| crystal | case | theory | remark | r$_{min}$(Ir–N) across the interface [Å] | r$_{min}$(Ir–Ta) across the interface [Å] |
|---|---|---|---|---|---|
| coincidence interface of Ir(111) with Ta-terminated WC-type TaN(0001) | commensurate 16:13 interface supercell, rotated 13.9°, TaN strained 2.7%/2.7% | DFT-r2SCAN | an idealized interface | 3.61 | 2.50 |